First-principles data

ZrSnSe3 [Pnma], (001) slab
functional: r2SCAN+rVV10
surface energy σ: 0.20 J/m²

TaBe8Sn7As16 [I-4], (101) slab
functional: r2SCAN
surface energy σ: 0.75 J/m²

Cu2HgSiTeS3 [Cm], (11-1) slab
functional: r2SCAN
remark: may be polar
surface energy σ: 0.41 J/m²

Si3As4 [P-43m], (311) surface
functional: r2SCAN+rVV10
remark: may be polar
surface energy σ: 1.02 J/m²

Mg3WN4 [Pmn21], (230) slab
functional: r2SCAN
surface energy σ: 1.33 J/m²

ordered Mg0.5Cd0.5FeTiP3O12 [R3], (2-1-16) slab
functional: r2SCAN+U
remark: perhaps lowered by a distortion
surface energy σ: 0.81 J/m²

Ta5W3 [P4/mmm], (113) surface
functional: r2SCAN+rVV10
surface energy σ: 3.59 J/m²

Zn2Ga2O5 [P63/mmc], (11-21) slab
functional: r2SCAN
surface energy σ: 1.18 J/m²

SrAg2In2 [Pnma], (001) surface
functional: r2SCAN
surface energy σ: 0.77 J/m²

NaSn4Se5 [I4/m], (001) slab
functional: r2SCAN+rVV10
surface energy σ: 0.34 J/m²

ScRhSi [Pnma], (112) slab
functional: r2SCAN+rVV10
surface energy σ: 2.05 J/m²

Y3C [Immm], (015) slab
functional: r2SCAN+D4
surface energy σ: 1.06 J/m²

La2InO2 [I4/mmm], (107) slab
functional: PBEsol
surface energy σ: 0.71 J/m²

LiNb2O5 [Cmcm], (110) surface
functional: r2SCAN
surface energy σ: 0.85 J/m²

Mn9Fe4Ga11 [Cmmm], (210) slab
functional: r2SCAN
surface energy σ: 1.33 J/m²

Zr2RuGa3 [P63/mmc], (20-21) surface
functional: r2SCAN
surface energy σ: 1.66 J/m²